Computed values

When TiV3O8 [Pm] is calculated with r2SCAN0 (remark: doubtful), the calculated width of the largest electronic gap close to E_F is 3.612 eV. We ran GGA-PBEsol on hexagonal ZnMg5 [P-6m2, no. 187] and found that its volume is 21.0 Å^3/atom. We ran optPBE-vdW on Co2Pd4Ni5 [C2/m] and found that its density of electronic states g(E) within roughly 0.4 eV on either side of the Fermi level is 1.292 states/eV per atom, its spin polarisation in the vicinity of the Fermi level is -65.00 % and its largest local magnetic moment (spin contribution) is 1.856 μB. We ran r²SCAN on a rubidium-on-potassium substitution in K$_2$Na$_2$ThO$_4$ [#12] (site fraction 1/6) and found that its calculated width of the largest electronic gap close to E_F is 2.433 eV and its calculated HOMO-LUMO gap is 2.433 eV. We ran HISS on Ca(Mg) (13-fold site) in orthorhombic CuPd2Mg5 [Pbam, no. 55] (1 in 20) and found that its density of electronic states g(E) within roughly 0.4 eV on either side of the Fermi level is 0.281 states/eV per atom. When monoclinic Ag6RbCsTe2S2 [Cm, no. 8] is calculated with r²SCAN, the volume is 34.1 Å^3/atom. We ran GGA-PBEsol on a (110) film of AgCu3 (about 8 Å thick ({100} on the underlying cubic axes), with Pt for the outermost Ag) (remark: doubtful) and found that its density of electronic states g(E) within roughly 0.2 eV on either side of the Fermi level is 0.295 states/eV per atom. We ran r²SCAN on Cu(Mn) in tetragonal PtMn2Cr [P4/mmm, no. 123] (12.5% Cu) (remark: doubtful) and found that its density of electronic states g(E) within roughly 0.4 eV on either side of the Fermi level is 0.352 states/eV per atom, its spin polarisation in the vicinity of the Fermi level is -42.40 %, its total magnetic moment per cell is 12.04 μB and its largest local magnetic moment (spin contribution) is 3.820 μB. When monoclinic CoMnO4 [C2/m, no. 12] is calculated with rVV10 (remark: doubtful), the density of electronic states g(E) within roughly 0.4 eV on either side of the Fermi level is 0.496 states/eV per atom, the spin polarisation in the vicinity of the Fermi level is 72.56 % and the largest local magnetic moment (spin contribution) is 2.490 μB. When the α-IrV (100) surface (8.6 Å film) is calculated with HSE, the calculated band gap E_g is 0.00 eV. When the monoclinic Al3Cu7 (110) surface [C2/m, no. 12] (3.6 Å film) is calculated with r²SCAN, the density of electronic states g(E) within roughly 0.2 eV on either side of the Fermi level is 0.446 states/eV per atom. When Ru(Te) in beta-tellurium(VI) oxide (1 in 8) is calculated with DFT-LDA (remark: doubtful: it includes the strain energy of another functional's geometry), the substitution energy is 1.48 eV.